Formula  Symmetry  Method  Result
CaLaN3  I41md  r2SCAN  shear elastic modulus 59 GPa; Young's modulus E 149 GPa
SnZnHgCuLi3SiS8  P2  r2SCAN  theoretical energy gap 1.60 eV